How well do first-principles methods describe Be17Ta2 (R-3m)?

### Lattice constant c
| source | value | notes |
|---|---|---|
| lab | 10.74 Å | Th2Zn17 type |
| r²SCAN | 10.69 Å | calculated |

### Lattice constant a
| source | value | notes |
|---|---|---|
| lab | 7.388 Å | Th2Zn17 type |
| r²SCAN | 7.347 Å | calculated |

### Density
| source | value | notes |
|---|---|---|
| lab | 5.041 g/cm³ | X-ray density |
| lab | 5.1 g/cm³ | - |
| lab | 5.05 g/cm³ | X-ray density |
| r²SCAN | 5.14 g/cm³ | calculated |

### Young's modulus
| source | value | notes |
|---|---|---|
| lab | 310 GPa | 266 K |
| r²SCAN | 366 GPa | calculated |